orthorhombic Ca2CuO3 (dicalcium cuprate) [Immm], (010) facet, slab thickness = 7.6 Å by PBEsol => average nearest-neighbor distance ⟨d_NN⟩ 2.028 Å, film thickness t from the outermost nuclear positions 6.000 Å, minimum atomic pair distance r_min 1.849 Å
K6Cl5Br [P2/m], (110) surface, 11.8 Å film by PBE => average nearest-neighbor distance ⟨d_NN⟩ 3.020 Å, film thickness t from the outermost nuclear positions 10.26 Å, minimum atomic pair distance r_min 2.929 Å
Si2C3, film with its surfaces parallel to the (001) planes, about 8 Å thick, with tin in place of the outermost silicon by PBEsol => average nearest-neighbor distance ⟨d_NN⟩ 1.698 Å, thickness between the outermost atoms 9.436 Å, shortest interatomic distance between a substituted site and the remainder of the film 2.702 Å
monoclinic NiWO4 (nickel tungsten oxide) [P2/c], (001) facet, slab thickness = 7.3 Å by LDA (remark: doubtful) => average nearest-neighbor distance ⟨d_NN⟩ 1.825 Å, minimum atomic pair distance r_min 1.746 Å